crystal, case, functional, remark, Fermi-referenced Cu 2p3/2 XPS binding energy calibrated to a single measured peak [eV], XPS chemical shift of Cu 2p3/2 from the substrate component [eV]
adsorbate-free Cu (111) facet, "surface Cu atom (bonded to 9 Cu, and to Cl of the adsorbate; level with the adsorbate-free surface's top heavy atom; one of 6 alike) beside the adsorbed product of the step MoO2Cl* → MoO2* + Cl* (earlier: MoO2Cl2 dissociates at its bond to Cl), adsorbed at an areal density of 1.14/nm²", RPBE ΔSCF on r2SCAN+rVV10 geometries, "its lab check passed, but had no case like this; the product may have lower forms", 932.56, -0.25